Relaxed structures from a DFT study of Cr on Sb's site in BiSbTe3 (P2/m)

They can include metastable forms and reference structures, such as a clean host or a free molecule. Learned potentials proposed many of the starting structures, and made any amorphous part.

A periodic cell (Bi10CrSb9Te30, charge +3), relaxed in r2SCAN+rVV10 with forces of up to 0.12 eV/Å left:
50
Lattice="-7.5259 8.6777 0.0044 5.0161 4.3389 10.3884 2.5098 8.6777 -10.3928" pbc="T T T"
Sb 1.273 10.848 -8.384
Bi -2.512 12.995 -8.371
Te 0.12 13.027 -6.668
Te 0.104 8.733 -6.642
Te 3.703 10.845 -6.605
Te -3.865 15.197 -6.617
Te -1.19 6.519 -3.814
Te -5.093 13.044 -3.663
Te -1.195 15.187 -3.745
Te -0.894 10.883 -3.454
Te 2.322 12.724 -3.468
Te 2.289 8.971 -3.429
Bi 5.052 12.979 -2.059
Sb 1.162 6.49 -2.015
Bi -2.541 8.623 -2.015
Sb -6.294 10.816 -2.039
Sb 1.271 15.1 -2.042
Bi -2.471 17.387 -2.012
Cr 1.161 10.771 -1.923
Bi -2.515 13.087 -1.942
Te 0.145 8.905 -0.256
Te 3.471 10.851 -0.239
Te 0.175 12.78 -0.209
Te 0.017 4.376 -0.069
Te -3.751 6.526 -0.05
Te 3.745 6.511 -0.012
Te -3.762 10.834 -0.013
Te 3.783 15.207 -0.012
Te 0.038 17.384 -0.033
Te 0.011 21.671 -0.008
Sb -1.237 10.854 1.946
Bi 2.48 4.345 2.017
Bi -5.041 8.709 2.024
Bi 2.491 8.731 2.026
Sb 6.341 10.889 2.038
Bi 2.501 13.002 2.039
Sb -1.257 15.212 1.983
Sb -1.243 6.477 2.066
Te -2.393 12.988 3.644
Te 5.117 8.613 3.667
Te -2.4 8.691 3.667
Te 1.188 15.191 3.735
Te 1.226 6.51 3.761
Te 1.199 10.838 3.775
Te 3.801 6.474 6.565
Te -3.702 10.838 6.606
Te -0.086 8.641 6.656
Te -0.042 13.043 6.664
Bi 2.504 8.632 8.305
Sb -1.253 10.806 8.355

A periodic cell (Bi10CrSb9Te30, charge +3, atomic moments summing to 2.1 μB), relaxed in r2SCAN+rVV10:
50
Lattice="-7.5259 8.6777 0.0044 5.0161 4.3389 10.3884 2.5098 8.6777 -10.3928" pbc="T T T"
Te -5.016 17.349 -10.382
Sb 1.276 10.863 -8.396
Bi -2.534 13.027 -8.404
Te 0.075 8.71 -6.655
Te 0.099 13.019 -6.695
Te 3.69 10.845 -6.589
Te -3.856 15.208 -6.588
Te -1.165 6.519 -3.807
Te -1.173 15.205 -3.813
Te -5.09 13.027 -3.748
Te -0.974 10.867 -3.567
Te 2.327 8.883 -3.502
Te 2.344 12.823 -3.497
Bi -2.47 8.691 -2.061
Sb -6.29 10.794 -2.082
Bi -2.471 13.004 -2.068
Bi 5.023 12.976 -2.059
Bi -2.501 17.347 -2.064
Sb 1.248 6.499 -2.046
Sb 1.265 15.126 -2.031
Cr 1.239 10.847 -1.805
Te 0.108 8.834 -0.173
Te 3.571 10.871 -0.158
Te 0.105 12.852 -0.156
Te 0.007 4.359 -0.029
Te -3.765 6.499 -0.017
Te 3.75 6.51 -0.002
Te -3.756 10.841 -0.027
Te 3.767 15.199 -0.006
Te -0.002 17.37 0.011
Bi 2.486 4.357 2.026
Bi -5.052 8.721 2.043
Bi 2.499 8.666 2.004
Sb -1.226 10.839 1.96
Bi 2.502 12.996 2.033
Sb -1.264 6.463 2.051
Sb 6.335 10.876 2.077
Sb -1.251 15.24 2.054
Te 5.092 8.635 3.726
Te -2.409 8.684 3.681
Te -2.413 12.973 3.674
Te 1.207 6.499 3.769
Te 1.186 10.819 3.759
Te 1.18 15.178 3.755
Te 3.805 6.494 6.564
Te -3.713 10.849 6.588
Te -0.068 13.02 6.636
Te -0.072 8.669 6.665
Bi 2.532 8.668 8.329
Sb -1.249 10.806 8.36

A periodic cell (Bi10CrSb9Te30, charge +1), relaxed in r2SCAN+rVV10 with forces of up to 0.12 eV/Å left:
50
Lattice="-7.5259 8.6777 0.0044 5.0161 4.3389 10.3884 2.5098 8.6777 -10.3928" pbc="T T T"
Te -5.01 17.337 -10.378
Sb 1.29 10.878 -8.392
Bi -2.528 13.02 -8.407
Te 0.075 8.707 -6.658
Te 0.115 13.037 -6.688
Te 3.715 10.856 -6.586
Te -3.862 15.2 -6.618
Te -1.192 6.501 -3.783
Te -5.097 13.051 -3.663
Te -1.215 15.211 -3.737
Te 2.253 8.938 -3.425
Te -0.927 10.88 -3.436
Te 2.294 12.755 -3.378
Bi -2.491 8.665 -2.055
Sb 1.205 6.522 -1.969
Sb -6.277 10.833 -2.004
Bi -2.476 13.038 -1.998
Bi 5.051 12.979 -2.036
Sb 1.228 15.152 -1.967
Bi -2.526 17.373 -2.01
Cr 1.268 10.837 -1.85
Te 0.139 8.905 -0.188
Te 3.495 10.861 -0.171
Te 0.158 12.788 -0.187
Te -0.001 4.323 -0.014
Te -3.76 6.515 0.004
Te 3.749 6.506 0.021
Te -3.762 10.83 -0.001
Te 3.766 15.19 0.012
Te -0.004 17.35 0
Bi 2.496 4.342 2.032
Sb -1.235 6.489 2.045
Bi -5.04 8.71 2.033
Bi 2.507 8.687 2.005
Sb -1.212 10.854 1.968
Sb -1.248 15.202 2.038
Sb 6.312 10.896 2.06
Bi 2.498 13.012 2.063
Te 5.12 8.618 3.693
Te -2.4 8.669 3.67
Te -2.409 12.982 3.68
Te 1.216 6.507 3.762
Te 1.201 10.823 3.769
Te 1.212 15.188 3.759
Te 3.791 6.482 6.607
Te -3.724 10.834 6.63
Te -0.096 8.645 6.711
Te -0.064 13.034 6.683
Bi 2.515 8.653 8.353
Sb -1.257 10.826 8.396

A periodic cell (Bi10CrSb9Te30, charge +1, atomic moments summing to 2.1 μB), relaxed in r2SCAN+rVV10 with forces of up to 0.10 eV/Å left:
50
Lattice="-7.5259 8.6777 0.0044 5.0161 4.3389 10.3884 2.5098 8.6777 -10.3928" pbc="T T T"
Sb 1.291 10.866 -8.425
Bi -2.534 13.024 -8.421
Te 0.079 8.698 -6.674
Te 0.11 13.03 -6.727
Te 3.707 10.849 -6.617
Te -3.85 15.206 -6.608
Te -1.188 6.516 -3.791
Te -1.2 15.181 -3.783
Te -5.079 13.035 -3.716
Te 2.311 8.886 -3.499
Te -0.965 10.858 -3.548
Te 2.329 12.808 -3.49
Bi -2.477 8.68 -2.057
Bi 5.028 12.979 -2.065
Bi -2.518 17.35 -2.055
Sb 1.238 6.532 -2.015
Sb -6.274 10.83 -2.049
Bi -2.471 13.011 -2.048
Sb 1.25 15.127 -2.004
Cr 1.242 10.85 -1.803
Te 0.091 8.836 -0.151
Te 3.581 10.858 -0.154
Te 0.098 12.854 -0.132
Te -0.002 4.33 -0.018
Te -3.761 6.505 -0.023
Te 3.752 6.509 -0.003
Te -3.765 10.835 -0.014
Te 3.769 15.193 -0.013
Te -0.005 17.358 -0.004
Bi 2.491 4.348 2.018
Sb -1.246 6.482 2.019
Bi -5.031 8.71 2.023
Bi 2.497 8.681 2.001
Sb -1.234 10.847 1.971
Sb 6.336 10.893 2.05
Bi 2.503 13.008 2.021
Sb -1.253 15.223 2.03
Te 5.108 8.639 3.695
Te -2.415 8.656 3.677
Te -2.419 12.994 3.678
Te 1.205 15.18 3.735
Te 1.207 6.496 3.756
Te 1.203 10.838 3.751
Te 3.802 6.496 6.585
Te -3.721 10.834 6.598
Te -0.078 8.657 6.678
Te -0.068 13.027 6.661
Bi 2.531 8.661 8.325
Sb -1.257 10.811 8.369
Te -2.503 13.002 10.386

A periodic cell (Bi10CrSb9Te30, charge -1, atomic moments summing to 3.3 μB), relaxed in r2SCAN+rVV10:
50
Lattice="-7.5259 8.6777 0.0044 5.0161 4.3389 10.3884 2.5098 8.6777 -10.3928" pbc="T T T"
Sb 1.28 10.872 -8.439
Bi -2.547 13.066 -8.373
Te 0.093 8.673 -6.716
Te 0.107 13.033 -6.749
Te 3.724 10.856 -6.646
Te -3.811 15.212 -6.625
Te -1.174 6.523 -3.776
Te -1.214 15.177 -3.776
Te -1.162 10.838 -3.702
Te -5.098 13.05 -3.701
Te 2.331 8.852 -3.519
Te 2.337 12.841 -3.503
Bi -2.487 8.704 -2.09
Bi -2.475 12.96 -2.07
Sb 1.278 6.569 -1.999
Sb -6.274 10.854 -2.025
Bi 4.991 12.989 -2.039
Sb 1.243 15.101 -2.024
Bi -2.532 17.331 -2.028
Cr 1.193 10.835 -1.834
Te 0.075 8.808 -0.103
Te 0.107 12.862 -0.133
Te 0.004 4.336 -0.01
Te -3.749 6.508 0.002
Te -7.517 8.671 0.002
Te -3.76 10.841 -0.012
Te 3.729 10.842 -0.016
Te -3.755 15.188 0.02
Te 3.764 15.196 -0.014
Te 0.014 17.347 0.004
Sb 6.246 10.876 1.916
Bi 2.507 4.35 2.019
Sb -1.237 6.5 1.988
Bi -5.043 8.679 2.036
Bi 2.5 8.655 2.018
Sb -1.214 10.843 1.962
Bi 2.52 13.027 2.023
Sb -1.21 15.219 2.052
Te 5.123 8.643 3.671
Te -2.401 8.66 3.656
Te 1.226 10.851 3.739
Te -2.407 12.999 3.676
Te 1.215 6.488 3.756
Te 1.241 15.195 3.763
Te 3.791 6.491 6.615
Te -3.734 10.826 6.637
Te -0.082 8.677 6.693
Te -0.104 13.024 6.686
Bi 2.524 8.671 8.335
Sb -1.272 10.81 8.386

A periodic cell (Bi10CrSb9Te30, atomic moments summing to 2.7 μB), relaxed in r2SCAN+rVV10 with forces of up to 0.10 eV/Å left:
50
Lattice="-7.5259 8.6777 0.0044 5.0161 4.3389 10.3884 2.5098 8.6777 -10.3928" pbc="T T T"
Sb 1.29 10.869 -8.434
Bi -2.537 13.031 -8.406
Te 0.083 8.697 -6.687
Te 0.103 13.03 -6.721
Te 3.708 10.856 -6.623
Te -3.853 15.216 -6.614
Te -1.192 6.513 -3.767
Te -1.221 15.174 -3.756
Te -5.077 13.043 -3.678
Te 2.305 8.891 -3.479
Te -0.956 10.856 -3.515
Te 2.314 12.784 -3.459
Sb 1.245 6.553 -1.982
Bi -2.482 8.677 -2.036
Sb -6.278 10.848 -2.016
Bi -2.469 13.009 -2.004
Bi 5.019 12.985 -2.04
Sb 1.239 15.122 -1.984
Bi -2.532 17.347 -2.023
Cr 1.238 10.839 -1.752
Te 0.086 8.834 -0.101
Te 3.589 10.851 -0.106
Te 0.102 12.849 -0.096
Te -0.007 4.329 -0.002
Te -3.76 6.51 -0.004
Te 3.762 6.517 0.026
Te -3.77 10.835 0.004
Te 3.76 15.193 0.003
Te -0.006 17.359 0.008
Te 0.004 21.678 0.008
Bi 2.492 4.347 2.026
Sb -1.247 6.485 2.027
Bi -5.023 8.71 2.029
Bi 2.498 8.675 2.037
Sb -1.226 10.849 1.992
Sb 6.325 10.899 2.024
Bi 2.511 13.023 2.04
Sb -1.242 15.222 2.061
Te -2.416 8.65 3.691
Te 5.116 8.65 3.7
Te -2.421 13.003 3.695
Te 1.196 6.487 3.78
Te 1.211 10.846 3.769
Te 1.23 15.198 3.764
Te 3.787 6.495 6.612
Te -3.731 10.829 6.637
Te -0.084 8.654 6.701
Te -0.07 13.038 6.693
Bi 2.523 8.663 8.348
Sb -1.265 10.815 8.398

A periodic cell (Bi20CrSb19Te60, charge -1, atomic moments summing to 3.3 μB), relaxed in r2SCAN+rVV10:
100
Lattice="10.0357 4.3389 -10.3972 -2.5098 13.0166 10.3928 12.5419 4.3389 10.384" pbc="T T T"
Te 7.612 4.332 -6.708
Te 11.227 6.509 -6.645
Te 13.863 6.504 -3.774
Te 6.4 6.503 -3.715
Te 9.876 4.542 -3.501
Te 9.89 8.501 -3.53
Bi 5.056 4.388 -2.096
Sb 16.292 6.501 -2.004
Bi 12.529 8.664 -2.042
Sb 8.796 10.78 -2.018
Cr 8.72 6.515 -1.854
Te 7.603 4.468 -0.11
Te 7.617 8.509 -0.147
Te 3.776 2.171 -0.016
Te 3.768 6.501 -0.016
Te 11.245 6.505 -0.023
Te 15.064 8.675 -0.01
Te 11.295 10.851 -0.017
Te 7.531 13.014 -0.013
Sb 13.755 6.505 1.922
Bi 2.499 4.331 2.013
Bi 10.032 4.345 2.006
Sb 6.299 6.506 1.952
Bi 17.542 8.642 2.033
Bi 2.497 8.665 2.014
Bi 10.031 8.674 1.997
Sb 13.828 10.848 1.985
Sb 21.336 10.828 1.983
Sb 6.283 10.867 1.993
Bi 10.033 13.026 2.013
Bi 17.558 13 2.023
Sb 6.315 15.187 1.956
Sb 13.828 15.194 1.951
Bi 10.035 17.374 1.997
Te 5.103 4.346 3.66
Te 8.712 6.516 3.742
Te 16.256 6.492 3.746
Te 5.103 8.672 3.659
Te 12.61 8.677 3.664
Te 8.722 10.849 3.733
Te 5.109 12.983 3.654
Te 12.619 13.031 3.674
Te 20.15 13.003 3.691
Te 8.721 15.205 3.739
Te 16.238 15.189 3.741
Te 12.637 17.388 3.659
Te 1.187 6.495 3.759
Te 16.241 10.841 3.754
Te 3.822 6.487 6.625
Te 11.364 6.5 6.616
Te 3.844 10.845 6.618
Te 11.358 10.844 6.617
Te 3.854 15.193 6.605
Te 11.343 15.2 6.621
Te 18.901 15.158 6.6
Te 7.455 4.33 6.688
Te -0.06 8.657 6.674
Te 7.456 8.673 6.691
Te 14.982 8.668 6.669
Te 7.463 13.035 6.682
Te 14.971 13.01 6.678
Te 14.985 17.346 6.684
Bi 10.047 4.329 8.347
Bi 2.519 8.677 8.344
Bi 2.536 13.035 8.345
Bi 10.04 13.024 8.338
Bi 17.593 12.969 8.291
Bi 17.584 17.328 8.343
Bi 10.012 17.378 8.348
Sb 6.251 6.497 8.393
Sb 13.801 6.511 8.371
Bi 10.044 8.672 8.354
Sb -1.254 10.825 8.379
Sb 13.784 10.841 8.375
Sb 6.27 10.867 8.381
Sb 13.784 15.176 8.381
Sb 6.266 15.261 8.374
Te 8.784 6.501 10.377
Te 5.027 8.681 10.376
Te 12.549 8.671 10.373
Te 8.785 10.844 10.383
Te 1.265 10.851 10.371
Te -2.503 13.008 10.378
Te 5.025 13.021 10.386
Te 12.546 13.01 10.377
Te 8.791 15.188 10.386
Te 16.31 15.17 10.368
Te 12.54 17.351 10.382
Te 16.312 19.514 10.365
Sb 11.307 10.831 12.38
Bi 7.521 13.015 12.407
Sb 3.787 15.193 12.361
Sb 11.303 15.185 12.372
Bi 15.021 17.345 12.38
Te 10.113 13.014 14.077
Te 6.205 15.198 14.132
Te 13.738 15.184 14.136
Te 10.107 17.363 14.067
Te 8.857 15.168 17.009
Te 12.486 17.348 17.068

A periodic cell (Bi20CrSb19Te60, atomic moments summing to 2.7 μB), relaxed in r2SCAN+rVV10:
100
Lattice="10.0357 4.3389 -10.3972 -2.5098 13.0166 10.3928 12.5419 4.3389 10.384" pbc="T T T"
Te 7.596 4.338 -6.72
Te 11.219 6.514 -6.648
Te 13.855 6.518 -3.773
Te 9.85 4.559 -3.485
Te 6.577 6.507 -3.541
Te 9.849 8.466 -3.47
Bi 5.053 4.365 -2.037
Sb 16.29 6.508 -2.017
Bi 12.53 8.671 -2.037
Sb 8.775 10.806 -2.001
Cr 8.763 6.507 -1.764
Te 7.611 4.495 -0.121
Te 11.094 6.512 -0.127
Te 7.616 8.521 -0.122
Te 3.773 2.178 -0.01
Te 3.762 6.512 -0.002
Te 15.051 8.679 -0.016
Te 11.297 10.862 -0.002
Te 7.528 13.021 -0.006
Sb 13.831 15.188 1.946
Bi 2.49 4.339 2.02
Bi 10.026 4.346 2.018
Sb 6.291 6.516 1.982
Sb 13.839 6.514 2.022
Bi 2.484 8.667 2.027
Bi 10.029 8.685 2.016
Bi 17.563 8.693 1.988
Sb 6.275 10.875 2.022
Sb 13.823 10.863 1.98
Sb 21.336 10.854 1.983
Bi 10.029 13.036 2.018
Bi 17.56 13.021 2.018
Sb 6.302 15.203 1.954
Bi 10.011 17.373 2.002
Te 5.091 4.352 3.673
Te 8.717 6.521 3.749
Te 16.228 6.506 3.716
Te 5.09 8.68 3.676
Te 12.612 8.688 3.676
Te 8.719 10.86 3.743
Te 16.257 10.85 3.737
Te 5.084 13.005 3.66
Te 12.62 13.04 3.672
Te 20.142 13.018 3.683
Te 8.705 15.217 3.741
Te 16.24 15.195 3.733
Te 12.622 17.391 3.659
Te 1.176 6.497 3.759
Te 3.812 6.499 6.624
Te 11.365 6.512 6.618
Te 3.833 10.851 6.622
Te 11.362 10.856 6.614
Te 3.84 15.203 6.623
Te 11.345 15.202 6.611
Te 18.895 15.17 6.616
Te 7.455 4.337 6.685
Te -0.065 8.651 6.69
Te 7.457 8.683 6.688
Te 14.999 8.687 6.679
Te 7.462 13.044 6.684
Te 15 13.007 6.676
Te 14.989 17.353 6.68
Bi 10.046 4.342 8.335
Bi 2.516 8.683 8.343
Bi 10.051 8.691 8.335
Bi 2.528 13.033 8.345
Bi 10.043 13.031 8.336
Bi 17.599 12.996 8.335
Bi 17.581 17.346 8.338
Bi 10.015 17.379 8.337
Sb 6.251 6.506 8.376
Sb 13.802 6.522 8.368
Sb -1.258 10.835 8.384
Sb 6.264 10.873 8.376
Sb 13.795 10.853 8.372
Sb 6.265 15.244 8.383
Sb 13.786 15.186 8.37
Te 12.545 4.34 10.371
Te 8.781 6.513 10.371
Te 5.024 8.69 10.383
Te 12.546 8.68 10.373
Te 1.261 10.858 10.38
Te 8.784 10.855 10.373
Te 5.021 13.029 10.383
Te 12.544 13.019 10.377
Te 8.785 15.194 10.381
Te 16.304 15.177 10.376
Te 12.534 17.356 10.372
Te 16.306 19.523 10.357
Sb 11.298 10.841 12.378
Bi 7.518 13.018 12.403
Sb 3.766 15.171 12.406
Sb 11.3 15.179 12.364
Bi 15.028 17.328 12.352
Te 10.103 13.021 14.068
Te 6.208 15.196 14.134
Te 13.728 15.195 14.127
Te 10.099 17.361 14.068
Te 8.853 15.178 17.012
Te 12.479 17.353 17.073

A periodic cell (Bi10CrSb9Te30, net moment 3 μB), relaxed in HSE06:
50
Lattice="-7.5259 8.6777 0.0044 5.0161 4.3389 10.3884 2.5098 8.6777 -10.3928" pbc="T T T"
Te 2.508 8.664 -10.372
Sb 1.293 10.876 -8.443
Bi -2.542 13.028 -8.432
Te 0.108 13.049 -6.773
Te 0.081 8.689 -6.725
Te 3.711 10.859 -6.672
Te -3.856 15.205 -6.667
Te -1.179 6.515 -3.72
Te -1.209 15.17 -3.709
Te -5.089 13.034 -3.647
Te -0.957 10.846 -3.472
Te 2.305 8.873 -3.447
Te 2.312 12.806 -3.426
Sb 1.257 6.554 -1.979
Bi -2.485 8.68 -2.03
Sb -6.272 10.844 -2.013
Bi -2.468 12.996 -2.004
Bi 5.01 12.98 -2.027
Sb 1.243 15.115 -1.981
Bi -2.54 17.342 -2.01
Cr 1.246 10.84 -1.724
Te 0.087 8.832 -0.104
Te 3.588 10.848 -0.1
Te 0.099 12.85 -0.1
Te -0.007 4.328 0.006
Te -3.763 6.508 0
Te 3.76 6.514 0.026
Te -3.769 10.836 0.008
Te 3.758 15.194 0.007
Te 0.001 17.36 0.01
Bi 2.495 4.355 2.012
Sb -1.246 6.495 2.025
Bi -5.018 8.712 2.013
Bi 2.498 8.678 2.021
Sb -1.225 10.854 1.989
Sb 6.327 10.902 2.016
Bi 2.508 13.024 2.03
Sb -1.248 15.227 2.057
Te 1.198 6.502 3.729
Te 5.119 8.64 3.673
Te -2.411 8.655 3.665
Te 1.201 10.848 3.731
Te -2.413 13.005 3.664
Te 1.209 15.198 3.714
Te 3.798 6.491 6.66
Te -0.094 8.661 6.736
Te -3.725 10.829 6.684
Te -0.084 13.034 6.722
Bi 2.523 8.663 8.361
Sb -1.262 10.807 8.41

A periodic cell (Bi10CrSb9Te30, charge -1, net moment 4 μB), relaxed in HSE06:
50
Lattice="-7.5259 8.6777 0.0044 5.0161 4.3389 10.3884 2.5098 8.6777 -10.3928" pbc="T T T"
Te -5.004 17.35 -10.368
Sb 1.285 10.872 -8.452
Bi -2.551 13.075 -8.393
Te 0.13 13.054 -6.781
Te 0.095 8.674 -6.735
Te 3.719 10.857 -6.676
Te -3.782 15.21 -6.639
Te -1.17 6.524 -3.745
Te -1.236 10.833 -3.741
Te -5.114 13.045 -3.676
Te -1.197 15.169 -3.741
Te 2.34 8.833 -3.498
Te 2.345 12.855 -3.489
Bi -2.489 8.711 -2.094
Bi -2.479 12.936 -2.074
Sb 1.278 6.573 -1.994
Sb -6.279 10.853 -2.024
Bi 4.987 12.99 -2.012
Sb 1.242 15.085 -2.01
Bi -2.534 17.324 -2.02
Cr 1.188 10.838 -1.834
Te 0.077 8.82 -0.111
Te 0.11 12.849 -0.141
Te -0.003 4.322 0.004
Te -3.765 6.504 0.007
Te 3.754 6.509 0.014
Te -3.757 10.842 -0.014
Te 3.824 10.852 0.045
Te 3.774 15.192 -0.01
Te 0.013 17.356 0.021
Sb 6.27 10.879 1.924
Bi 2.509 4.345 2
Sb -1.246 6.506 1.983
Bi -5.04 8.679 2.029
Bi 2.503 8.66 1.989
Sb -1.213 10.846 1.958
Bi 2.518 13.028 2.017
Sb -1.228 15.221 2.039
Te 5.122 8.631 3.646
Te -2.387 8.666 3.636
Te -2.405 12.996 3.647
Te 1.21 6.504 3.703
Te 1.213 10.85 3.704
Te 1.199 15.194 3.72
Te 3.795 6.496 6.658
Te -0.084 8.68 6.725
Te -3.73 10.825 6.674
Te -0.121 13.018 6.714
Bi 2.523 8.678 8.363
Sb -1.273 10.803 8.392

A periodic cell (Bi10CrSb9Te30, charge +3), relaxed in HSE06:
50
Lattice="-7.5259 8.6777 0.0044 5.0161 4.3389 10.3884 2.5098 8.6777 -10.3928" pbc="T T T"
Te 2.503 8.662 -10.37
Sb 1.27 10.812 -8.379
Bi -2.514 13.017 -8.423
Te 0.134 13.067 -6.751
Te 0.08 8.714 -6.707
Te 3.698 10.841 -6.633
Te -3.861 15.191 -6.644
Te -1.155 6.514 -3.758
Te -5.113 12.998 -3.686
Te -1.196 15.203 -3.746
Te -0.906 10.853 -3.501
Te 2.295 9.016 -3.391
Te 2.299 12.76 -3.408
Bi -2.481 8.691 -2.069
Sb -6.283 10.779 -2.092
Bi 5.024 12.966 -2.065
Sb 1.211 6.453 -2.01
Bi -2.452 12.994 -2.046
Sb 1.256 15.115 -2.027
Bi -2.513 17.361 -2.029
Cr 1.225 10.787 -1.773
Te 0.136 8.909 -0.27
Te 3.491 10.881 -0.2
Te 0.164 12.772 -0.228
Te 0.051 4.414 -0.084
Te -3.776 6.506 -0.033
Te -3.747 10.83 -0.002
Te -3.756 15.182 0.018
Te 3.776 15.202 -0.007
Te 0.019 17.379 0.004
Bi 2.473 4.358 2.008
Bi -5.048 8.714 2.017
Bi 2.5 8.687 1.974
Sb -1.25 10.876 2.008
Sb 6.36 10.871 2.033
Bi 2.484 13.004 2.038
Sb -1.233 6.5 2.055
Sb -1.282 15.234 2.06
Te 1.223 6.521 3.717
Te 5.065 8.63 3.675
Te -2.403 8.709 3.654
Te 1.216 10.821 3.73
Te -2.42 12.97 3.672
Te 1.168 15.185 3.716
Te 3.804 6.488 6.607
Te -3.724 10.839 6.625
Te -0.068 13.019 6.642
Te -0.079 8.66 6.705
Bi 2.514 8.66 8.349
Sb -1.241 10.801 8.363

A periodic cell (Bi10CrSb9Te30, charge +3, net moment 2 μB), relaxed in HSE06:
50
Lattice="-7.5259 8.6777 0.0044 5.0161 4.3389 10.3884 2.5098 8.6777 -10.3928" pbc="T T T"
Te 2.499 8.678 -10.343
Sb 1.271 10.857 -8.381
Bi -2.524 13.028 -8.425
Te 0.083 8.739 -6.697
Te 0.101 13.031 -6.714
Te 3.683 10.84 -6.627
Te -3.856 15.193 -6.648
Te -1.144 6.533 -3.767
Te -1.166 15.195 -3.768
Te -5.109 13.017 -3.716
Te -0.984 10.854 -3.554
Te 2.32 8.849 -3.503
Te 2.341 12.852 -3.468
Bi -2.459 8.695 -2.071
Sb -6.286 10.8 -2.116
Bi -2.464 12.981 -2.074
Bi 5.017 12.973 -2.056
Bi -2.527 17.341 -2.077
Sb 1.243 6.501 -2.002
Sb 1.267 15.113 -2.018
Cr 1.246 10.831 -1.801
Te 0.116 8.814 -0.196
Te 3.565 10.863 -0.157
Te 0.104 12.841 -0.162
Te 0.013 4.399 -0.036
Te -3.776 6.495 -0.028
Te 3.742 6.512 0.005
Te -3.748 10.84 -0.01
Te 3.775 15.204 -0.013
Te -0.005 17.395 0.037
Bi 2.477 4.358 1.997
Bi -5.056 8.722 2.027
Bi 2.519 8.663 1.996
Sb -1.235 10.843 1.991
Sb 6.358 10.882 2.015
Bi 2.501 12.997 2.03
Sb -1.258 6.48 2.089
Sb -1.247 15.232 2.066
Te 1.209 6.51 3.732
Te 5.098 8.619 3.701
Te -2.414 8.695 3.688
Te 1.196 10.828 3.736
Te -2.406 12.961 3.657
Te 1.161 15.171 3.719
Te 3.807 6.491 6.598
Te -3.722 10.845 6.62
Te -0.08 8.684 6.697
Te -0.072 13.019 6.655
Bi 2.525 8.674 8.342
Sb -1.237 10.797 8.362

A periodic cell (Bi10CrSb9Te30, charge +1), relaxed in HSE06 with forces of up to 0.11 eV/Å left:
50
Lattice="-7.5259 8.6777 0.0044 5.0161 4.3389 10.3884 2.5098 8.6777 -10.3928" pbc="T T T"
Te -5.013 17.34 -10.375
Sb 1.288 10.882 -8.413
Bi -2.532 13.015 -8.435
Te 0.116 13.069 -6.76
Te 0.072 8.708 -6.702
Te -3.863 15.198 -6.662
Te 3.696 10.846 -6.647
Te -1.187 6.501 -3.734
Te -1.181 15.183 -3.687
Te -5.116 13.057 -3.626
Te 2.244 8.947 -3.369
Te -0.901 10.853 -3.431
Te 2.291 12.733 -3.354
Sb 1.198 6.523 -1.96
Bi -2.485 8.673 -2.035
Sb -6.27 10.837 -2.005
Bi -2.473 13.007 -2.002
Bi 5.043 12.976 -2.028
Sb 1.224 15.137 -1.958
Bi -2.542 17.363 -2.003
Cr 1.26 10.851 -1.778
Te 0.137 8.914 -0.174
Te 3.517 10.852 -0.176
Te 0.139 12.779 -0.169
Te 0.008 4.331 -0.017
Te -3.768 6.521 -0.012
Te 3.754 6.492 0.025
Te -3.764 10.833 0.006
Te 3.761 15.197 0.019
Te 0.008 17.343 -0.016
Bi 2.496 4.346 2.021
Sb -1.237 6.511 2.04
Bi -5.026 8.711 2.013
Bi 2.506 8.681 1.983
Sb -1.218 10.847 1.976
Bi 2.494 13.015 2.045
Sb -1.249 15.211 2.033
Sb 6.323 10.917 2.062
Te -2.4 12.975 3.646
Te 1.21 6.523 3.714
Te 5.124 8.621 3.659
Te -2.401 8.683 3.653
Te 1.21 10.828 3.737
Te 1.207 15.186 3.711
Te 3.799 6.488 6.657
Te -3.717 10.837 6.684
Te -0.068 13.03 6.716
Te -0.115 8.648 6.752
Bi 2.508 8.648 8.362
Sb -1.25 10.826 8.411

A periodic cell (Bi10CrSb9Te30, charge +3, net moment 2 μB), relaxed in HSE06:
50
Lattice="-7.5259 8.6777 0.0044 5.0161 4.3389 10.3884 2.5098 8.6777 -10.3928" pbc="T T T"
Te 2.512 8.684 -10.374
Sb 1.278 10.864 -8.401
Bi -2.531 13.025 -8.422
Te 0.072 8.714 -6.682
Te 0.103 13.02 -6.728
Te 3.687 10.843 -6.636
Te -3.857 15.197 -6.64
Te -1.146 6.531 -3.771
Te -1.163 15.207 -3.764
Te -5.094 13.026 -3.723
Te 2.313 8.848 -3.494
Te -0.984 10.841 -3.533
Te 2.345 12.844 -3.469
Bi -2.47 8.691 -2.063
Sb -6.292 10.796 -2.094
Bi -2.46 12.99 -2.075
Bi 5.011 12.97 -2.056
Bi -2.515 17.344 -2.068
Sb 1.263 6.498 -2.047
Sb 1.272 15.121 -2.032
Cr 1.243 10.841 -1.781
Te 0.098 8.822 -0.167
Te 3.575 10.869 -0.147
Te 0.096 12.853 -0.148
Te 0.001 4.357 -0.012
Te -3.769 6.497 -0.018
Te 3.747 6.514 0.002
Te -3.751 10.838 -0.021
Te 3.766 15.2 -0.004
Te 0.004 17.379 0.025
Bi 2.485 4.362 2.013
Bi -5.055 8.723 2.029
Bi 2.498 8.666 1.995
Sb -1.224 10.839 1.959
Bi 2.501 12.996 2.026
Sb -1.265 6.468 2.064
Sb 6.333 10.889 2.066
Sb -1.249 15.245 2.062
Te 1.213 6.507 3.722
Te 5.099 8.638 3.71
Te -2.407 8.691 3.663
Te 1.18 10.828 3.723
Te -2.401 12.97 3.652
Te 1.162 15.171 3.709
Te 3.811 6.492 6.602
Te -3.716 10.848 6.628
Te -0.075 8.68 6.697
Te -0.074 13.02 6.661
Bi 2.536 8.675 8.336
Sb -1.243 10.804 8.358
